Computed values

With DFT (r2SCAN), we obtain for Na₂RhO₃ (C2/m) a ΔHf of -1.4 eV atom⁻¹.
Calculations on Li₅Ga₂ (C2/m) with DFT (r2SCAN) yield a ΔHf of -0.2 eV atom⁻¹.
Calculations on La₂NiTiO₆ (P2₁/c) with r2SCAN+U yield a ΔHf of -3.2 eV atom⁻¹.
Calculations on FeCrO₂(OH)₂ (P2₁/c) with r2SCAN+rVV10 yield a ΔHf of -1.7 eV atom⁻¹.